First-principles data

r2SCAN+rVV10 run on hydrogenated amorphous carbon (a-C:H) with 36% H (modelled as C96H54), reaction C=C + HCl → C(Cl)-CH of one molecule with one C=C bond, at one 1.32 Å bond picked as typical, with the attacked C bonded to 3 C, and the double bond's other C to 3 C at angles of 116° and 126° to the bond, before the molecule comes (remark: the glass is a bond-switching model) finished: Bader effective charge of the C being attacked = 0.12 e, atoms-in-molecules charge of the double bond's other C = -0.22 e